First-principles data

Rb2TiAs2 [Ibam, orthorhombic], gap: own, wavelength: 589, thickness: 500 by r2SCAN with independent particles and r2SCAN+rVV10's gap, at long wavelengths -> zero-frequency IPA refractive index n(0) 3.00, Δn(ω→0) in the IPA 1.519
TaBO4 [I4_1/a, tetragonal], gap: HSE06, wavelength: 400, thickness: 500 by r2SCAN with independent particles and HSE06's gap, at long wavelengths -> zero-frequency IPA refractive index n(0) 2.21, Δn(ω→0) in the IPA 0.071
Na2FeRhO4 [P2/m, monoclinic], gap: HSE06, wavelength: 193, thickness: 500 by r2SCAN+U with independent particles and HSE06's gap, at long wavelengths -> zero-frequency IPA refractive index n(0) 2.18, Δn(ω→0) in the IPA 0.294
Cd2Nb2O7 [Fd-3m, cubic], gap: HSE06, wavelength: 589, thickness: 500 by r2SCAN with independent particles and HSE06's gap, at long wavelengths -> zero-frequency IPA refractive index n(0) 2.27, Δn(ω→0) in the IPA 0.000